At the DFT (PBEsol) level, L21 PrAu2In shows a density of states within about 0.2 eV of the Fermi level of 2.470 states/eV per atom, a mean Fermi velocity of 1.409 10⁵ m/s, a spin polarisation near the Fermi level of 78.43 % and a largest spin moment on one atom of 1.926 μB.

At the r2SCAN meta-GGA level, a (10-10) slab of hexagonal CoAl6Ge2 (P-62m, No. 189) (5.7 Å slab) shows a mean distance to the nearest neighbour of 2.497 Å, a distance between the film's outermost nuclei of 4.309 Å and a shortest distance between two atoms of 2.440 Å.

According to DFT (PBEsol), Na substituting for Mg in AlB2-type MgB2 (P6/mmm) (1 in 8) has a density of states within about 0.4 eV of the Fermi level of 0.236 states/eV per atom.

At the r2SCAN meta-GGA level, the point defect V_S (q = 0) in rhombohedral Pb7S6Se (R-3, No. 148) (28-atom supercell, elemental reference states) (remark: doubtful) shows a formation energy of 2.28 eV.

According to DFT (PBEsol), a (11-20) slab of trigonal CdZn3Se2Te2 (P3m1, No. 156) (4.2 Å slab) has a surface energy of 0.21 J/m2.

According to PET-OMat-S (machine-learned potential), the point defect Ir_Co in CsCl-type ScCo (1/16 substitution) has a substitution energy of -1.42 eV.

At the DFT-LDA level, orthorhombic SrTeO4 (Pbcn, No. 60) (remark: doubtful: it includes the strain energy of another functional's geometry) shows a formation energy of -2.16 eV/atom.

At the r2SCAN meta-GGA level, the point defect Nb_Sc in hexagonal ScTiNi (P-62m, No. 189) (1/9 substitution) shows a substitution energy of 0.95 eV.

At the DFT (PBEsol) level, the point defect Zr_Nb (next to 12 Co, 1 Nb and 3 W) in trigonal TaNb2WCo8 (P3m1, No. 156) (1/6 substitution) shows a substitution energy of -0.16 eV.

At the HSE06 hybrid DFT level, a (11-20) slab of rhombohedral CdCN2 (R-3m, No. 166) (8.8 Å slab) shows a calculated smallest direct gap of 3.342 eV.

According to DFT (PBEsol), tetragonal Nb5Mo4Fe (P4/mmm, No. 123) has a density of states within about 0.2 eV of the Fermi level of 0.631 states/eV per atom, a spin polarisation near the Fermi level of 6.13 %, a shear modulus (Hill average) of 81.05 GPa, a Young's modulus (Hill average) of 217.3 GPa, an elastic constant C11 of 394.1 GPa and an elastic constant C12 of 142.7 GPa.

According to WC, orthorhombic KNaPdAs2 (Cmcm, No. 63) (remark: doubtful: it includes the strain energy of another functional's geometry) has a formation energy of -0.48 eV/atom.